Calculations on wurtzite GaN with In on 8.33% of the cation sites ((0001) film at -2% biaxial strain, one quasi-random Ga44In4N48 cell) with DFT-PBEsol (remark: not checked against measurements) yield a c-axis longitudinal acoustic velocity with piezoelectric stiffening of 7.96 km/s.